DFT results

transition-state theory on PBE0-D3(BJ) gives the gas-phase reaction AlMe2(NiPr2) → AlHMe2 + iPrN=CMe2 (remark: not checked against measurements; the saddle lies below the separated products) a decadic logarithm of k∞ in s⁻¹ at a temperature of 200 °C of -0.5 and a decadic logarithm of k∞ in s⁻¹ at a temperature of 300 °C of 1.9. LAK on r2SCAN geometries gives ZnO (P63mc) with Y on 1.39% of the Zn sites (5.9×10²⁰ cm⁻³) (periodic array of neutral dopants, at the undoped r2SCAN lattice, no spin-orbit coupling) (remark: not checked against measurements) a Fermi energy E_F above the conduction-band minimum (CBM) of 0.823 eV. r2SCAN gives Cu on B's site in zinc-blende BAs (net spin 2 μB at charge 0 and 1 μB at charge -1) (remark: the spin is unsure) a configuration coordinate displacement ΔQ for the 0/-1 transition of 1.06 amu^½ Å and a peak atomic displacement for the 0/-1 charge-state pair of 0.05 angstrom. PBEsol ΔSCF on r2SCAN+rVV10 geometries predicts that a Si atom (in H4Si2; bonded to 2 H and Si, and to O of the surface; one of 2 alike) of reacted Si2H6 (split into H4Si2 (on O and Zn) and 2 × H (on Zn)) on adsorbate-free wurtzite-type ZnO(10-10) (coverage 0.75 × 10¹⁴ cm⁻²) (remark: its lab check passed, but had no case like this; other products may be lower) has a Si 2p3/2 core-level binding energy (CLBE, from the surface's pre-adsorption vacuum level, aligned to one measured peak) of 106.36 eV. r2SCAN on HSE06 geometries predicts that a Pt_Si center in 4H-SiC (4H polytype, charge 0, spin 1, on the hexagonal site of Si, about Cs symmetry, nucleus: Si with 4 C at 1.85 to 1.89 Å, 3.13 Å from the atom with the most spin, mean of 2 alike) (remark: the ground state is unsure; the isotropic part lacks core polarization) has a ²⁹Si isotropic hyperfine coupling constant of -9.91 MHz and an anisotropic HF interaction constant b for ²⁹Si (defined by A∥ = a + 2b) of -0.73 MHz. r2SCAN-D4//ωB97X-D3(BJ) gives the gas-phase dissociative ionization e⁻ + SeCl(NEt2) → SeCl⁺ + NEt2 + 2 e⁻ (remark: not checked against measurements) a thermodynamic threshold energy at 0 K of 11.41 eV. rev-vdW-DF2 on r2SCAN+rVV10 geometries gives the reaction Si-CH3 + CH3OH → Si-OCH3 + CH4 of one molecule with one Si-CH3 bond in hydrogenated amorphous silicon carbide (SiC:H) with 42% H (modelled as Si40C44H60) (at one 1.86 Å bond picked as typical, with the attacked Si bonded to 4 C, and the leaving C to 3 H and 1 Si at angles of 107°, 113° and 114° to the bond) (remark: not checked against measurements; the glass is a bond-switching model) a pre-reaction complex (PRC) formation energy from the free gas molecule and the empty glass host of 0.36 eV. ωB97M-V/SMD//B3LYP-D4 gives the aqueous cleavage of the Si-H bond of Si(OH)3-H by water (helped by H3PO4) (3 further explicit waters, etchant at 1 mol/L, associative path) (remark: this method missed its lab check; the change with temperature is unreliable) a Gibbs free energy barrier at 80 °C (largest rise from the reactants or any preceding minimum) of 116.1 kJ/mol, a decadic logarithm of the Eyring–Polanyi rate per bond in s⁻¹ at 80 °C with etchant at 1 mol dm⁻³ of -4.3, a Gibbs free energy barrier at 160 °C (largest rise from the reactants or any preceding minimum) of 132.3 kJ/mol and a decadic logarithm of the Eyring–Polanyi rate per bond in s⁻¹ at 160 °C with etchant at 1 mol dm⁻³ of -3.0. r2SCAN gives a germanium dangling bond with two O back-bonds and one Ge back-bond near the GeO2/Ge(001) interface (model no. 2) (1.1 Å into the amorphous GeO2 from interface 1, total charge 0, reaction: Ge-H → H in one of that atom's back bonds) (remark: one path at one site in one model; the bonds that change differ from those named; only H's modes are counted; not checked against measurements) a zero-point energy correction to the forward activation energy, with hydrogen of -0.051 eV, a zero-point energy of the transition state minus that of the reactant state, with deuterium of -0.036 eV, a ΔZPE‡_rev (H) of -0.032 eV, a ZPVE correction to the reverse reaction barrier with D of -0.022 eV, a reaction-energy shift from zero-point motion for ¹H of -0.020 eV and a ZPE(final state) − ZPE(initial state), D isotope of -0.014 eV. r2SCAN+rVV10 predicts that polar orthorhombic (Pca21) ZrO2 with Y on 3.12% of the cation sites and H on 1.56% of the anion sites (stress-free, one quasi-random Zr31YO63H cell, uniform polarization reversal with oxygen crossing the cation planes, through Pbcm) (remark: this method missed its lab check; real films switch at far lower fields) has a forward intrinsic coercive field (maximum-slope estimate from the switching path) of 13.5 MV/cm and a backward intrinsic coercive field (maximum-slope estimate from the switching path) of 13.5 MV/cm. r2SCAN predicts that an O atom (bonded to 1 Ga and 2 Zn at 1.84 to 1.94 Å) (the higher in coupling of 2 such) in Ga-Zn-O in the amorphous phase (Ga:Zn at. ratio 1:2) (defect-free quenched configuration #5) (remark: such values missed their lab check; a learned potential made the glass) has a ¹⁷O quadrupolar coupling constant C_Q of 5.37 MHz and a η (EFG) of 0.56. HSE06 ΔSCF on r2SCAN+rVV10 geometries gives a surface Ga atom (bonded to 4 O, and to O of the adsorbate; 2.3 Å below the adsorbate-free surface's top heavy atom) beside the adsorbed product of the step O-GaEt2* + H2O → O-GaEt(OH)* + C2H6 (earlier: GaEt3 binds at O-H and loses Et as C2H6) on amorphous InGaZnO4 with 6.9 OH per nm² (coverage 0.86 per nm²) (remark: its lab check passed, but had no case like this; one small patch, and a learned potential made the glass; the surface is metastable, as it has a lower form; its calibration, in a metal, may not carry over; the product may have lower forms) a Ga 2p3/2 core-level binding energy (CLBE, from the surface's pre-adsorption vacuum level, aligned to one measured peak) of 1122.10 eV. ωB97M-V//ωB97X-D3(BJ) gives the gas-phase dissociation TeH(NiPr2)⁻ (in loosely held pieces) → TeH + NiPr2⁻ (remark: not checked against measurements) a dissociation energy (T = 0 K) of 1.64 eV. r2SCAN ΔSCF on HSE06 geometries gives an added N atom (bonded to 4 Al at 1.78 to 2.14 Å; 5.3 Å into the amorphous Al2O3 from the interface) at an O vacancy with added N (charge -1; 5.3 Å into the amorphous Al2O3 from the interface) in a stack of a-Al2O3/a-InGaZn4O7 stack (remark: atoms' shifts narrowly missed their lab check; one small model of the interface) a core-level N 1s binding energy (on a scale that puts the mean O 1s line of the amorphous Al2O3 at 531 eV, calibrated to one measured line of each element) of 395.47 eV. r2SCAN on HSE06 geometries gives N on O's site next to Ta on Zr's site in monoclinic ZrO2 (P21/c) (charge -1, spin 1/2, on the O site with 4 Zr at a mean 2.21 Å, about C1 symmetry, nucleus: Zr with 6 O at 2.08 to 2.29 Å and 1 N at 2.12 Å, 3.93 Å from the atom with the most spin) a spin density integrated over the atom's Voronoi cell of 0.032 electrons. harmonic transition-state theory on rev-vdW-DF2 predicts that the reaction Mo(PhEt)2* → Mo(cyclo[C(CHCH3)CHCHCHCHCH])(PhEt)* + H* on Mo(321) precovered with 0.6 PhEt per nm² (1.67 nm² cell, PhEt: ethylbenzene) (remark: this method missed its lab check on clean surfaces' barriers; an adsorbate's ring lies on the surface, and has nearly left its metal; may be too fast, as any rise to the separated fragments isn't counted) has a base-10 logarithm of the forward reaction rate constant in s⁻¹ at 200 °C of 8.0, a base-10 logarithm of the forward reaction rate constant in s⁻¹ at 300 °C of 8.8 and a base-10 logarithm of the forward reaction rate constant in s⁻¹ at 400 °C of 9.3.